Calculated properties

r2SCAN ΔSCF on r2SCAN+rVV10 geometries predicts that a surface Pt atom (bonded to 9 Pt, and to Cl of the adsorbate; level with the adsorbate-free surface's top heavy atom; one of 4 alike) beside the adsorbed product of the step TaCl5 → TaCl4* + Cl* on Pt(111) (clean surface) (adsorption density 0.94 nm⁻²) (remark: its lab check passed, but had no case like this; the program warned about the relaxation's electronic state; the product may have lower forms) has a core-level Pt 4f7/2 binding energy (from the Fermi level, calibrated to one measured line) of 71.00 eV, a core-level Pt 4f7/2 binding-energy shift (relative to the substrate's own line) of -0.06 eV, an initial-state part of the Pt 4f7/2 shift (relative to the substrate's own line) of -0.19 eV and a final-state (screening) part of the Pt 4f7/2 shift (relative to the substrate's own line) of 0.13 eV.